At the vdW-DF-cx level, monoclinic CrPtS4 in P2/m ((100) in-plane biaxial strain of +3%) shows a density of electronic states g(E) within roughly 0.2 eV on either side of the Fermi level of 0.419 states/eV per atom, a spin polarization P close to the Fermi level of 31.24 % and a max. atomic spin moment ms of 2.816 μB.
At the LDA level, cubic GdRu2 in Fd-3m ((001) in-plane biaxial strain of -1.2%) shows a density of electronic states g(E) within roughly 0.2 eV on either side of the Fermi level of 1.041 states/eV per atom, a spin polarization P close to the Fermi level of 17.33 %, a max. atomic spin moment ms of 6.785 μB, a strain energy of 1.501 meV per atom and a direction-averaged in-plane stress σip (positive for tension) of -1.153 GPa.
At the LDA level, orthorhombic CoAg in Cmmm shows a density of electronic states g(E) within roughly 0.2 eV on either side of the Fermi level of 1.339 states/eV per atom, a ⟨vF⟩ of 2.828 10⁵ m/s, a spin polarization P close to the Fermi level of -77.29 % and a max. atomic spin moment ms of 1.756 μB.
According to PBE, monoclinic PtAg3 in P2/m (same cell size and shape as PtCu3) has a density of electronic states g(E) within roughly 0.2 eV on either side of the Fermi level of 0.281 states/eV per atom and a ⟨vF⟩ of 9.020 10⁵ m/s.
At the PBE level, IrPt3Si4 in Pm (-1.5% biaxial strain in the (001) plane) shows a density of electronic states g(E) within roughly 0.2 eV on either side of the Fermi level of 0.241 states/eV per atom, a strain energy of 6.939 meV per atom and a direction-averaged in-plane stress σip (positive for tension) of -4.987 GPa.
According to rev-vdW-DF2, La3Tl in Pm-3m (+1.2% biaxial strain in the (001) plane) has a density of electronic states g(E) within roughly 0.2 eV on either side of the Fermi level of 1.313 states/eV per atom and a ⟨vF⟩ of 2.917 10⁵ m/s.
At the rSCAN level, epsilon-Ti2N shows a density of electronic states g(E) within roughly 0.2 eV on either side of the Fermi level of 0.464 states/eV per atom.
At the PBE+D3(BJ) level, rhombohedral PtNiSe2 in R3m shows a density of electronic states g(E) within roughly 0.2 eV on either side of the Fermi level of 0.568 states/eV per atom and a ⟨vF⟩ of 5.739 10⁵ m/s.
At the PBEsol level, monoclinic Ru2FeNi in C2/m ((001) in-plane biaxial strain of -2.4%) shows a density of electronic states g(E) within roughly 0.2 eV on either side of the Fermi level of 1.131 states/eV per atom, a ⟨vF⟩ of 3.533 10⁵ m/s, a spin polarization P close to the Fermi level of 1.46 %, a max. atomic spin moment ms of 1.915 μB and a direction-averaged in-plane stress σip (positive for tension) of -12.07 GPa.
At the r2SCAN level, hexagonal LiCaGa in P-6m2 ((0001) in-plane biaxial strain of -1.6%) (remark: doubtful) shows a density of electronic states g(E) within roughly 0.2 eV on either side of the Fermi level of 0.802 states/eV per atom and a strain energy of 3.332 meV per atom.
According to PBE+D3(BJ), tetragonal Cu3Ag3Sn2 in P4mm has a density of electronic states g(E) within roughly 0.2 eV on either side of the Fermi level of 0.288 states/eV per atom.
At the LDA level, tetragonal Ba2FeTaO6 in P4/mmm shows a density of electronic states g(E) within roughly 0.2 eV on either side of the Fermi level of 0.255 states/eV per atom, a spin polarization P close to the Fermi level of -41.23 % and a max. atomic spin moment ms of 3.059 μB.
At the r2SCAN level, monoclinic MgMo4Al in C2/m ((001) in-plane biaxial strain of +2.4%) shows a density of electronic states g(E) within roughly 0.2 eV on either side of the Fermi level of 0.691 states/eV per atom, a strain energy of 13.07 meV per atom and a direction-averaged in-plane stress σip (positive for tension) of 5.572 GPa.
At the PBEsol level, tetragonal PdNi6Al in P4/mmm ((001) in-plane biaxial strain of +1.6%, no out-of-plane cell relaxation) shows a density of electronic states g(E) within roughly 0.2 eV on either side of the Fermi level of 1.326 states/eV per atom, a spin polarization P close to the Fermi level of -60.19 %, a max. atomic spin moment ms of 0.539 μB, a strain energy of 7.322 meV per atom and a direction-averaged in-plane stress σip (positive for tension) of 6.823 GPa.
At the PBEsol level, LaGaCuS4 in I4mm (at 15 GPa) shows a density of electronic states g(E) within roughly 0.2 eV on either side of the Fermi level of 0.374 states/eV per atom.
According to RPBE, tetragonal Ti2PtAg in P4/mmm has a density of electronic states g(E) within roughly 0.2 eV on either side of the Fermi level of 1.373 states/eV per atom.
According to LDA, trigonal ScTaSe2Te2 in P3m1 has a density of electronic states g(E) within roughly 0.2 eV on either side of the Fermi level of 0.662 states/eV per atom.
According to r2SCAN, tetragonal Nb2CN in P4/nmm (-1.6% uniaxial deformation along [001]) has a density of electronic states g(E) within roughly 0.2 eV on either side of the Fermi level of 0.404 states/eV per atom and an applied uniaxial stress (σ > 0 for tension) of -10.68 GPa.
At the PBE level, a 2D sheet of NiNbSe4 shows a density of electronic states g(E) within roughly 0.2 eV on either side of the Fermi level of 0.376 states/eV per atom.
At the PBE+D3(BJ) level, WBiBr in P-6m2 shows a density of electronic states g(E) within roughly 0.2 eV on either side of the Fermi level of 0.845 states/eV per atom.
At the PBE level, C15 ZrZn2 in Fd-3m shows a density of electronic states g(E) within roughly 0.2 eV on either side of the Fermi level of 1.279 states/eV per atom.
According to LDA, orthorhombic Ti3SnO4 in Imm2 has a density of electronic states g(E) within roughly 0.2 eV on either side of the Fermi level of 0.447 states/eV per atom.
At the AM05 level, Cd2AsCl in R-3m shows a density of electronic states g(E) within roughly 0.2 eV on either side of the Fermi level of 0.190 states/eV per atom and a ⟨vF⟩ of 5.984 10⁵ m/s.
According to PBE+SOC, hexagonal YPt5 in P6/mmm has a density of electronic states g(E) within roughly 0.2 eV on either side of the Fermi level of 0.709 states/eV per atom.
At the PBEsol level, NiAs-type CrSb shows a density of electronic states g(E) within roughly 0.2 eV on either side of the Fermi level of 0.570 states/eV per atom, a spin polarization P close to the Fermi level of 30.27 % and a max. atomic spin moment ms of 2.645 μB. Measurements on it find an ordered moment of 2.7 μB (B8_1 (NiAs type), for Cr, given as 2S, below Neel point, neutron diffraction).
At the PBEsol level, AlV in P-6m2 (+1.5% biaxial strain in the (0001) plane, other dimensions held) shows a density of electronic states g(E) within roughly 0.2 eV on either side of the Fermi level of 0.707 states/eV per atom, a strain energy of 7.070 meV per atom and a direction-averaged in-plane stress σip (positive for tension) of 5.246 GPa.
At the PBEsol level, PbSnNSb in P3m1 (on the lattice of PbZrNSb) shows a density of electronic states g(E) within roughly 0.2 eV on either side of the Fermi level of 0.332 states/eV per atom and a ⟨vF⟩ of 9.858 10⁵ m/s.
At the r2SCAN level, rhombohedral ZrTaGe2 in R-3m shows a density of electronic states g(E) within roughly 0.2 eV on either side of the Fermi level of 0.513 states/eV per atom and a ⟨vF⟩ of 4.674 10⁵ m/s.
According to PBEsol, tetragonal Fe5PtNi4 in P4/mmm has a density of electronic states g(E) within roughly 0.2 eV on either side of the Fermi level of 0.652 states/eV per atom, a spin polarization P close to the Fermi level of -44.48 % and a max. atomic spin moment ms of 2.640 μB.
At the PBEsol level, orthorhombic NbMoN2 in Pmm2 shows a density of electronic states g(E) within roughly 0.2 eV on either side of the Fermi level of 0.390 states/eV per atom.
According to PBEsol, tetragonal Sr2CoVO6 in P4/mmm (at 16 GPa) has a density of electronic states g(E) within roughly 0.2 eV on either side of the Fermi level of 0.388 states/eV per atom and a spin polarization P close to the Fermi level of -65.88 %.
At the MS2 level, tetragonal Re3Ir in I4/mmm ((001) in-plane biaxial strain of -2%) shows a density of electronic states g(E) within roughly 0.2 eV on either side of the Fermi level of 0.713 states/eV per atom and a ⟨vF⟩ of 5.836 10⁵ m/s.